the gas-phase reaction BaEt2 → BaEt + Et
functional: PBE0-D3(BJ)
Ba-C distance to the leaving ligand in the reactant: 2.595 Å
total Wiberg-Mayer bond order to the leaving ligand: 0.43
relaxed force constant of the bond that breaks: 96 N/m
Bader charge on the leaving ligand in the reactant: -0.69 e
electronic dissociation energy to unrelaxed fragments: 214 kJ/mol